{"formula": "amorphous phase of Nb2O5", "case": "one Kr atom", "xc": "r2SCAN on r2SCAN+rVV10 geometries", "remark": "not checked against measurements; a learned potential made the glass; in some cells one of the path's saddles is unconfirmed, so the barrier may be too low, or the gas only turns or shifts at the saddle", "barrier to permeation (highest point of the easiest path through the glass, relative to the free gas, median over 5 cells) [eV]": 3.14, "barrier to diffusion (highest point of the easiest path through the glass, relative to the lowest site, median over 5 cells) [eV]": 2.47}
{"formula": "amorphous phase of La2Si2O7", "case": "one He atom, at one cell's bottleneck, in a ring of 4 La and 4 O atoms, centred 1.65 Å from the nearest atom of the undisturbed glass, closest contact He to O 2.08 Å", "xc": "rev-vdW-DF2 on r2SCAN+rVV10 geometries", "remark": "not checked against measurements; a learned potential made the glass; bonds of the glass change", "barrier to permeation (highest point of the easiest path through the glass, relative to the free gas) [eV]": 0.99, "barrier to diffusion (highest point of the easiest path through the glass, relative to the lowest site) [eV]": 0.83}